{"compound": "Ba2RuNbO6", "space_group": "Fm-3m, cubic", "method": "SCAN", "density of electronic states g(E) within roughly 0.4 eV on either side of the Fermi level [states/eV per atom]": 0.446, "largest local spin magnetic moment μ_spin [Bohr magnetons]": 0.000}
{"compound": "Rh2PtAl4", "space_group": "R-3m, rhombohedral", "method": "HSE", "density of electronic states g(E) within roughly 0.4 eV on either side of the Fermi level [states/eV per atom]": 0.219}
{"compound": "zeta-phase Ta4C3", "method": "TASK", "density of electronic states g(E) within roughly 0.4 eV on either side of the Fermi level [states/eV per atom]": 0.226}
{"compound": "YPtNiIn", "space_group": "P6_3mc, hexagonal", "method": "vdW-DF-C09", "density of electronic states g(E) within roughly 0.4 eV on either side of the Fermi level [states/eV per atom]": 0.609}